Simulation summary

rhombohedral Ni3PdO6 in R3, T = 300 K
functional: r2SCAN+U
median mean free path Λ of thermal energy carriers: 74 nm
median speed of heat-carrying phonons: 3.7 km s⁻¹
median relaxation time of heat-carrying phonons: 16 ps

triclinic Ba2Zn7F18 in P-1, T = 300 K
functional: r2SCAN
median mean free path Λ of thermal energy carriers: 18 nm
median speed of heat-carrying phonons: 2.3 km s⁻¹
median relaxation time of heat-carrying phonons: 6.1 ps

monoclinic BaSn3S6 in P2_1/m, T = 300 K
functional: r2SCAN+rVV10
median mean free path Λ of thermal energy carriers: 27 nm
median speed of heat-carrying phonons: 2.1 km s⁻¹
median relaxation time of heat-carrying phonons: 12 ps

orthorhombic SrSbO2Cl in Cmcm, T = 600 K
functional: r2SCAN
median mean free path Λ of thermal energy carriers: 6.8 nm
median speed of heat-carrying phonons: 2.5 km s⁻¹
median relaxation time of heat-carrying phonons: 3.2 ps

monoclinic GaVO4 in C2/m, T = 300 K
functional: r2SCAN
median mean free path Λ of thermal energy carriers: 21 nm
median speed of heat-carrying phonons: 3.6 km s⁻¹
median relaxation time of heat-carrying phonons: 4.7 ps

hexagonal ZnIn2S4 in P-3m1, T = 300 K
functional: r2SCAN+rVV10
median mean free path Λ of thermal energy carriers: 29 nm
median speed of heat-carrying phonons: 2.1 km s⁻¹
median relaxation time of heat-carrying phonons: 13 ps

tetragonal CuAlGeTe4 in I-4, T = 600 K
functional: r2SCAN+rVV10
median mean free path Λ of thermal energy carriers: 39 nm
median speed of heat-carrying phonons: 1.8 km s⁻¹
median relaxation time of heat-carrying phonons: 20 ps

rhombohedral Cm6HfO12 in R-3, T = 600 K
functional: r2SCAN
median mean free path Λ of thermal energy carriers: 34 nm
median speed of heat-carrying phonons: 2.3 km s⁻¹
median relaxation time of heat-carrying phonons: 12 ps

NiTaO4 in I41md, at 300 K
functional: r2SCAN+U
median mean free path Λ of thermal energy carriers: 44 nm
median speed of heat-carrying phonons: 2.7 km s⁻¹
median relaxation time of heat-carrying phonons: 13 ps

tetragonal BiNiSbO6 in P4_2nm, T = 300 K
functional: r2SCAN+U
median mean free path Λ of thermal energy carriers: 75 nm
median speed of heat-carrying phonons: 3.1 km s⁻¹
median relaxation time of heat-carrying phonons: 21 ps

trigonal CdCo2F6 in P-31m, T = 300 K
functional: r2SCAN+U
median mean free path Λ of thermal energy carriers: 24 nm
median speed of heat-carrying phonons: 2.3 km s⁻¹
median relaxation time of heat-carrying phonons: 8.6 ps

SrMgVF6 in P-31c, at 300 K
functional: r2SCAN+U
median mean free path Λ of thermal energy carriers: 25 nm
median speed of heat-carrying phonons: 2.7 km s⁻¹
median relaxation time of heat-carrying phonons: 8.5 ps